First-principles data

tetragonal Ba₃KO₁₀Sn₂Ta (space group No. 129) by HSE06 → theoretical energy gap 3.63 eV
monoclinic Na₂S₄Se (space group No. 15) by HSE06+D3 → theoretical energy gap 2.11 eV
monoclinic F₈Ga₃ (space group No. 15) by DD-r²SCANH with spin-orbit coupling → theoretical energy gap 5.44 eV
λ-Ta2O5 (space group Pbam) by HSE06 → theoretical energy gap 3.75 eV; vs experiment: Ta2O5 (phase not stated): band gap 4.2 eV (300 K)
rhombohedral Hf₁₅O₄₈PdZn₁₆ (space group No. 146) by HSE06 → theoretical energy gap 3.79 eV
La6RuGa2 (space group P-62m) by r2SCAN → theoretical energy gap 0.00 eV
cubic Ce₃O₈Zr (space group No. 221) by HSE06 → theoretical energy gap 3.55 eV
orthorhombic distrontium ruthenate (space group No. 55) by r2SCAN → theoretical energy gap 1.05 eV
monoclinic AsCsGe₅La₁₂O₁₃Zn₆ (space group No. 6) by HSE06 → theoretical energy gap 0.44 eV
La4Si2PO8Cl (space group P21) by HSE06 → theoretical energy gap 2.87 eV
tetragonal Cu₃Pt₄Sb (space group No. 139) by r2SCAN → theoretical energy gap 0.00 eV
rhombohedral Mg₃Se₅Sr₂ (space group No. 166) by DD-RSH-CAM with spin-orbit coupling → theoretical energy gap 3.49 eV
triclinic Ge₈HfSe₂₄Si₃ (space group No. 1) by G0W0 with spin-orbit coupling → theoretical energy gap 2.49 eV
tetragonal Cd₇F₄O₄P₂S₆ (space group No. 81) by HSE06 → theoretical energy gap 2.43 eV
Tb2Ge2O7 (space group Fd-3m) by HSE06 (remark: 4f levels left out) → theoretical energy gap 5.15 eV
tetragonal AuRb₅Se₂ (space group No. 140) by DD-r²SCANH with spin-orbit coupling → theoretical energy gap 1.39 eV